Simulation summary

KBe2BO3F2 in R32, -0.75% biaxial strain in the (10-10) plane / DFT (PBEsol) (remark: without LO-TO splitting) / highest zone-center phonon frequency: 1311 cm⁻¹
Ti4C3N in Pm-3m / SevenNet-l3i5 (machine-learned potential) / shear modulus (Hill average): 166.8 GPa / Young's modulus (Hill average): 408.8 GPa / elastic constant C11: 493.8 GPa / elastic constant C12: 125.1 GPa / elastic constant C44: 156.1 GPa / Poisson's ratio (Hill average): 0.225
monoclinic SnGe3Se3Te in Pm / DFT-LDA (remark: doubtful: it includes the strain energy of another functional's geometry) / formation energy: -0.17 eV per atom
trigonal ZrHf2CN2 in P3m1 / LDA (VWN) / density of states within about 0.2 eV of the Fermi level: 0.278 states/eV per atom
AlB2N3 in Imm2, at 6 GPa / r2SCAN meta-GGA / calculated smallest direct gap: 3.924 eV
Fr2Tl2I3Br in Pm, +2% uniaxial strain along [001] / HSE06 hybrid DFT / longest distance from Tl to its first shell of neighbours: 3.675 Å
trigonal Bi4SnSe7 in P-3m1 / vdW-DF-cx / shear modulus (Hill average): 28.46 GPa / Young's modulus (Hill average): 71.62 GPa / elastic constant C11: 94.63 GPa / elastic constant C12: 26.41 GPa / elastic constant C13: 35.61 GPa
monoclinic ordered Al0.75In0.25Se2 in Cm / r²SCAN+D3(BJ) / density: 4.925 g/cm³ / mean distance to the nearest neighbour: 2.467 Å / lattice constant a: 22.25 Å / lattice constant b: 3.721 Å / lattice constant c: 6.827 Å / β of the conventional cell: 99.09 °